glassy InGaZnO₄, O atom (neighbours Ga at 1.89 Å (which has 4 O), Ga at 1.90 Å (4 O), In at 2.28 Å (6 O)), undefected host, quenched structure no. 5 by r²SCAN ΔSCF (remark: not checked against measurements; a learned potential made the glass) -> ΔEB(O 1s) with respect to the pristine-film O average 0.20 eV